Computed values

r2SCAN gives vacancy-assisted In migration in MoC [P-6m2] (replacing carbon, with a carbon-site vacancy as its partner) a Bader charge of In in the lowest-energy configuration of -0.03 e, a magnetic moment of In in the lowest-energy state of 0 μ_B, a relaxation volume in the lowest-energy state of 17.3 Å³, a nearest indium-molybdenum separation in the lowest-energy state of 2.40 Å and a nearest indium-carbon separation in the lowest-energy state of 2.82 Å.